First-principles data

formula, system, theory, remark, result
NbB(010) on a CoB(001) substrate, -, r2SCAN+rVV10, -, work of separation 4.89 J/m²; shortest nearest-neighbour distance across the interface 2.15 Å; ΔΦ (NbB relative to CoB) -0.78 eV
Si impurity on the Ga site at the Au(001)/β-Ga2O3(100) interface, 2.83×10¹⁴ cm⁻², HSE06, a lone dopant may differ; an idealized interface; the same calculation in r2SCAN failed its lab check on Si and Ge, "relative energy of a dopant substituting for Ga in bulk beta-Ga2O3 (main interface site = 0) 0.59 eV; E(X_Ga, fourth atomic layer of β-Ga2O3) − E(X, main interface site) -0.03 eV; relative energy of a dopant substituting for Ga in the 2nd atomic layer of beta-Ga2O3 (main interface site = 0) 0.00 eV"
Na(110)/4H-type SiC(11−20) interface, -, r2SCAN+rVV10, -, vertical distance across the interface 1.95 Å
two-layer NbPdTe5, -, r2SCAN+rVV10, this method failed a lab check: work of separation, work of separation 0.328 J/m²
amorphous B0.8Zn0.2O1.4/GaN stack, -, r2SCAN, a learned potential made the glass, mass density of the insulator 2.233 g/cm^3; insulator's high-frequency relative permittivity ε∞ 2.214
film of ZrB2 on AlN(0001), -, r2SCAN, -, interface energy per unit area 2.33 J/m²
"BiScO3–Sr0.5Ba0.5TiO3 heterointerface, coherently strained to (001)-oriented BiScO3", -, a dielectric-dependent hybrid + spin-orbit coupling, -, band offset VBM(BiScO3) − VBM(Ba0.5Sr0.5TiO3) 0.538 eV; computed band gap Eg of BiScO3 3.488 eV; computed band gap Eg of Sr0.5Ba0.5TiO3 3.171 eV
"crystalline Re gate on amorphous HfSiO4, with 7 interfacial O atoms per nm²", -, r2SCAN, a learned potential made the glass; this method failed its lab check, EWF 4.992 eV
amorphous In0.6Ti0.4O1.7 on GaN, -, dielectric-dependent PBE0, a learned potential made the glass, computed energy gap of the insulator 4.086 eV
crystalline Zr3Mo on amorphous Al2O3 with 7 O/nm² between them, -, r2SCAN, a learned potential made the glass, work function of the separated electrode 3.346 eV; ideal work of separation with unrelaxed surfaces 2.560 J/m²
Dy2O3(110)/MgSc2S4(110), -, r2SCAN+rVV10 with HSE06 band edges, 4f levels left out, band offset VBM(Dy2O3) − VBM(MgSc2S4) -0.89 eV; band offset CBM(Dy2O3) − CBM(MgSc2S4) 2.00 eV
Mo2B on AlN(0001), -, r2SCAN with HSE06 band edges, this method failed its lab check, n-type Schottky barrier height 2.61 eV; p-type Schottky barrier height 3.00 eV
"CuBr(100)/ZnSnP2(100), coincidence cell 2", -, r2SCAN+rVV10 with HSE06 band edges, not checked against measurements, band offset VBM(CuBr) − VBM(ZnSnP2) 0.09 eV; band offset CBM(CuBr) − CBM(ZnSnP2) 0.56 eV
NiWO4(120)/Te2O5(001), -, r2SCAN+rVV10 with HSE06 band edges, -, band offset VBM(NiWO4) − VBM(Te2O5) 0.51 eV; band offset CBM(NiWO4) − CBM(Te2O5) 1.06 eV
AlB2-type YSi2(10-10) contact to MgO(100), -, r2SCAN+rVV10 with HSE06 band edges, this method failed a lab check: a barrier's change between two metals on one substrate, n-type Schottky barrier height 3.51 eV; p-type Schottky barrier height 3.19 eV
B in place of Si at the interface of PdSi(001) on Si(111), 1.3×10¹⁴ per cm², r2SCAN, an idealized interface; this method failed its lab check, "energy difference ΔE for Si-site substitution in bulk-like Si, measured from the main interface site 0.48 eV; energy at the substitutional site in the sixth Si atomic layer relative to the main interface site 0.40 eV; E(Si site, 3rd atomic layer of Si) − E(main interface site) 0.17 eV; E(Si site, 2nd atomic layer of Si) − E(main interface site) 0.00 eV; energy with respect to the main interfacial site when replacing Si in the first atomic layer of silicon 0.01 eV; energy at the Si site in bulk PdSi relative to the main interface site 1.12 eV"
"Bi0.5Y0.5LuO3–SrSn0.75Hf0.25O3 heterointerface, coherently strained to (001)-oriented Bi0.5Y0.5LuO3", -, a dielectric-dependent hybrid + spin-orbit coupling, -, band offset VBM(Y0.5Bi0.5LuO3) − VBM(SrHf0.25Sn0.75O3) 1.477 eV; computed band gap Eg of Bi0.5Y0.5LuO3 4.124 eV; computed band gap Eg of SrSn0.75Hf0.25O3 5.061 eV
"GaAs–In0.375Ga0.625As0.4375P0.5625 heterointerface, coherently strained to (001)-oriented GaAs", -, HSE06 + spin-orbit coupling, -, band offset CBM(In0.375Ga0.625As0.4375P0.5625) − CBM(GaAs) -0.008 eV; band offset VBM(GaAs) − VBM(In0.375Ga0.625As0.4375P0.5625) 0.180 eV; computed band gap Eg of GaAs 1.304 eV; computed band gap Eg of In0.375Ga0.625As0.4375P0.5625 1.476 eV
cubic CdS(110)/ZnSnAs2(110), -, r2SCAN+rVV10 with dielectric-dependent hybrid r2SCAN band edges, not checked against measurements, band offset VBM(CdS) − VBM(ZnSnAs2) -1.68 eV; band offset CBM(CdS) − CBM(ZnSnAs2) 0.29 eV
WSi2 on F-terminated diamond(110), -, r2SCAN, -, interface energy per unit area -2.38 J/m²
film of NbCr2 on InGaP2(110), -, r2SCAN with HSE06 band edges, this method failed its lab check, n-type Schottky barrier height 0.90 eV; p-type Schottky barrier height 0.84 eV
R3m NiS(11-20) on I-42d CuGaTe2(110), -, r2SCAN+rVV10, this method failed a lab check: work of separation, work of separation 0.50 J/m²
MoP(0001) on a CuInS2(101) substrate, -, r2SCAN+rVV10, this method failed a lab check: work of separation, work of separation 3.01 J/m²
"TiSi on Si(110), with segregated W", -, r2SCAN with HSE06 band edges, this method failed its lab check, n-type Schottky barrier height 0.45 eV; p-type Schottky barrier height 0.67 eV